When monoclinic C6H12O (Pc) is calculated with r²SCAN+rVV10, the average Bader charge of C is 0.10 e, the average Bader charge of H is 0.05 e and the average Bader charge of O is -1.20 e.